formula; space group; functional; remark; bulk modulus B_0 [GPa]
TiCu2Al; P63/mmc; EAM (force field); -; 78
In7GaAl2P8Sb2; Pm, #6; MACE-MPA-0+D3(BJ) (machine-learned potential); -; 69
SnSiCo6Ge4; P6/mmm, #191; PET-OMat-S (machine-learned potential); -; 161
Y2Au2SiGe; Cm, #8; PET-OMAD-S (machine-learned potential); -; 98
silver lead manganese chloride (Ag2PbMnCl6); R-3, #148; PET-OMat-S (machine-learned potential); -; 31
intermetallic YSc2Hf3Ir6; Immm, #71; MACE-MPA-0 (machine-learned potential); doubtful: this method may have relaxed the cell to another structure than the given one; 162
CdIn2SnP4; I-42m; DFT-PBEsol; -; 66
barium strontium magnesium oxide (BaSr2Mg3O6); C2, #5; DFT-HSE06; -; 90
cesium thallium niobium telluride (CsTl2NbTe4); I-42m, #121; DFT-PBEsol; -; 16
Cs4CuAgAs2; C2/m; DFT-r2SCAN; -; 18
Y2CBrCl; P1, #1; PET-MAD-S 1.6+D3(BJ) (machine-learned potential); -; 35
strontium manganese silicide (SrMnSi); P4/nmm, #129; PET-OMat-S (machine-learned potential); doubtful: it relaxed to a cell whose proportions differ from the given one's by over 8%; 43
titanium vanadium carbide (Ti3VC3); Cmcm, #63; DFT-PBEsol; -; 221
intermetallic Zr2VCo2Cu; C2/m, #12; DFT-HSE06; -; 168
intermetallic Rh3Ga; Pmmn, #59; PET-OMat-S (machine-learned potential); -; 208
rubidium lithium telluride (RbLiTe); P4/nmm, #129; DFT-r2SCAN; -; 19
Mg2MnSe3; Imm2; DFT-PBEsol; not the ground state; 51
hafnium platinum indium antimonide (Hf2Pt2InSb); I-42d, #122; DFT-r2SCAN; -; 150
Fr2MoOCl5; I4mm, #107; DFT-PBEsol; -; 11
Mg2Cd2S3Se; P4/mmm, #123; DFT-r2SCAN; -; 79
MgGaAlSe3Te; P1; PET-OMat-S (machine-learned potential); -; 31
Hf5CN4; I4/mmm, #139; PET-OMAD-S (machine-learned potential); -; 260
intermetallic FeNiZn2; P4/mmm, #123; PET-OMat-S (machine-learned potential); -; 133
InAlPSb; P3m1, #156; DFT-PBEsol; -; 57
AlGa2PAs2; C2/m; SevenNet-l3i5 (machine-learned potential); -; 74
silver zinc gallium telluride (AgZn2GaTe4); Pm, #6; DFT-PBEsol; -; 47
tantalum gallium nitride (Ta4Ga2N); Pbam, #55; DFT-PBEsol; -; 212
intermetallic HfPdCu; P4/mmm, #123; DFT-PBEsol; -; 169
hafnium antimonide (HfSb2); I4/mcm, #140; DFT-PBEsol; -; 100
scandium oxide (Sc4O5); I4/m, #87; DFT-PBEsol; -; 171
Cd3ZnS3Te; P3m1; PET-OMAD-S+D3(BJ) (machine-learned potential); -; 60
LaCu2GaGe; P4/nmm; PET-OMAD-S (machine-learned potential); -; 89